When the (11-20) surface of Hf4Sb2AsP in P-3m1 (9.5 Å film) is calculated with HISS, the density of electronic states g(E) within roughly 0.2 eV on either side of the Fermi level is 0.236 states/eV per atom.
We ran HSE on monoclinic Ag1 Au1 S4 in P2/c and found that its a-axis lattice constant is 8.042 Å, its b lattice parameter is 4.385 Å, its lattice parameter c is 8.565 Å, its volumetric mass density is 5.610 g/cm^3, its mean nearest-neighbor separation is 2.182 Å and its β angle of the conventional unit cell is 121.9 degrees.
We ran TASK on a two-dimensional structure of monoclinic Ga1 In3 Se4 in Cm (2 layers thick) (remark: doubtful) and found that its E<sub>vac</sub> − E<sub>CBM</sub> is 3.6 eV.
We ran PET-MAD-S 1.6 (machine-learned potential) on Al<sub>Zn</sub> in monoclinic Rh1 Y6 Zn1 in C2/m (on 1 of 4 sublattice sites) and found that its substitutional energy is 0.0 eV.
When neutral V<sub>Hf</sub> in tetragonal Ga6 Hf1 Zn1 in P4/mmm (pure-element reservoirs, 32-atom supercell) is calculated with PET-OMat-S (machine-learned potential), the formation energy is 1.4 eV.
We ran MS-B86bl on Cd<sub>Bi</sub> (next to 3 Bi) in sulphotsumoite (Bi<sub>3</sub>Te<sub>2</sub>S) (on 1 of 18 sublattice sites) (remark: doubtful: it includes the strain energy of another functional's geometry) and found that its substitutional energy is 0.9 eV.
We ran HSE on a tetragonal As1 Ga1 In2 P2(100) slab in I-4m2 (8.2 Å slab) and found that its E<sub>surf</sub> is 0.6 J/m².
When Pd2Te3 in R-3m is calculated with HSE, the density of electronic states g(E) within roughly 0.2 eV on either side of the Fermi level is 0.313 states/eV per atom.
When a neutral Cr vacancy (site 1 of 3) in Ti3Cr3CN5 in P3m1 (48-atom cell) is calculated with r²SCAN (remark: not the ground state), the mean radial shift ⟨Δr⟩ of the defect's first neighbours (negative if inward) is 0.071 Å and the maximum change in position of a host atom is 0.102 Å.
We ran GGA-PBEsol on a hexagonal Pd1 Y1 Zn1(10-10) slab in P-62m (12.5 Å slab) and found that its electron work function is 3.3 eV.
We ran PBEsol+DMFT on hexagonal La3 Pt1 Rh2 Sn3 in P-62m and found that its highest long-lived on-site d-electron moment in the paramagnetic (PM) phase is 0.061 μB, its instantaneous d-shell moment (maximum over sites) is 1.177 μB and its quasiparticle mass enhancement is 1.040.
We ran rev-vdW-DF2 on monoclinic H2 S3 Se1 V2 in Pm and found that its orientationally averaged effective hole mass (harmonic average) is 2.212 m₀, its median of the optical transition energies is 3.353 eV and its enthalpy of mixing ΔH<sub>mix</sub> from the R3m end members VSe<sub>2</sub>H and VS<sub>2</sub>H is -0.599 meV per atom.
When monoclinic In8 S2 Se3 Te3 in Pm is calculated with SCAN0, the calculated largest eigenvalue gap in the neighborhood of the Fermi level is 1.835 eV and the calculated E<sub>gap</sub> (HOMO-LUMO) is 1.835 eV.
When hexagonal Mo2 Ru3 W1 in P-6m2 is calculated with LDA, the density of electronic states g(E) within roughly 0.2 eV on either side of the Fermi level is 0.892 states/eV per atom.
When a trigonal Rh2 Ru1(11-20) slab in P-3m1 (4.0 Å slab) is calculated with r²SCAN, the density of electronic states g(E) within roughly 0.2 eV on either side of the Fermi level is 1.488 states/eV per atom.
When a neutral Al-on-Nb antisite in AlNbO4 in F-43m (24-atom cell, from the pure elements) is calculated with PET-OMat-S (machine-learned potential), the formation energy is 4.5 eV.
When Ga<sub>Mg</sub> (site 3 of 3) in monoclinic Cd2 Mg3 S8 Zn3 in Pm (on 1 of 6 sublattice sites) is calculated with r2SCAN0, the calculated E<sub>gap</sub> (HOMO-LUMO) is 0.000 eV.
When monoclinic S1 Sb4 Se4 Te1 in C2/m is calculated with r2SCAN0, the calculated band-gap energy is 0.9 eV.
We ran PET-OMat-S (machine-learned potential) on the (001) surface of SrCaAg in C2/m (21.7 Å film) and found that its E<sub>surf</sub> is 0.4 J/m².
We ran HSE on a monoclinic Al1 In1 Se2(001) slab in C2/c (17.2 Å slab) and found that its calculated E<sub>g</sub>^dir is 1.585 eV.
When tetragonal Be2 Ca1 N2 in I4/mcm is calculated with HSE, the calculated band-gap energy is 3.7 eV.
We ran r²SCAN on monoclinic Ga1 La1 S1 Te1 in Pm (remark: doubtful) and found that its electron effective mass is 1.96 m₀.
We ran PET-OMAD-S (machine-learned potential) on neutral V<sub>Nb</sub> in tetragonal Mo6 Nb1 W1 in P4/mmm (pure-element reservoirs, 32-atom supercell) and found that its formation energy is 3.6 eV.
We ran OFR2 on Ca2PdIn8 in P4/mmm (remark: doubtful: it includes the strain energy of another functional's geometry) and found that its formation enthalpy is -0.4 eV per atom.
When neutral Pt<sub>Th</sub> in hexagonal In1 Pt1 Th1 in P-62m (pure-element reservoirs, 27-atom supercell) is calculated with r2SCAN+D3(BJ), the formation energy is 2.5 eV.
We ran PBEsol+D3(BJ) on a monoclinic K2 S4 Sr1 Zn2(010) slab in C2/m (4.0 Å slab) (remark: doubtful: it includes the strain energy of another functional's geometry) and found that its E<sub>surf</sub> is 0.7 J/m².
We ran HSE on a triclinic Hf1 N1 Zr4(110) slab in P-1 (11.1 Å slab) and found that its density of electronic states g(E) within roughly 0.2 eV on either side of the Fermi level is 0.620 states/eV per atom.
We ran r²SCAN on neutral V<sub>Zr</sub> in hexagonal Cr3 Si1 Zr2 in P6<sub>3</sub>/mmc (cell size N<sub>atoms</sub> = 36) and found that its density of electronic states g(E) within roughly 0.4 eV on either side of the Fermi level is 0.864 states/eV per atom.
When Te<sub>Se</sub> (site 3 of 3) in trigonal Mo3 S5 Se3 Ti1 in P3m1 (on 1 of 9 sublattice sites) is calculated with r2SCAN+D3(BJ), the a-axis lattice constant is 3.263 Å, the lattice parameter c is 25.13 Å, the mean dopant-site bond length (CN = 3) is 2.698 Å and the relative change in mean atomic volume is 1.070 %.
When a cubic Ca1 Ge1 Li2(110) slab in Fm-3m (13.9 Å slab) is calculated with SCAN+rVV10 (remark: doubtful: it includes the strain energy of another functional's geometry), the E<sub>surf</sub> is 0.9 J/m².
We ran r²SCAN on ScHf3C2S2 in P3m1 and found that its density of electronic states g(E) within roughly 0.2 eV on either side of the Fermi level is 0.312 states/eV per atom.
We ran HSEsol on a cubic As1 Ni2(111) slab in Fm-3m (9.3 Å slab) (remark: doubtful: it includes the strain energy of another functional's geometry) and found that its E<sub>surf</sub> is 0.9 J/m².